## ordered SrCaSi0.25Ge0.75 (I4mm, tetragonal)
DFT-LDA results
remark: doubtful: it includes the strain energy of another functional's geometry
mixing energy relative to SrCaGe and SrCaSi in the P4/nmm structure: 0.113 meV atom⁻¹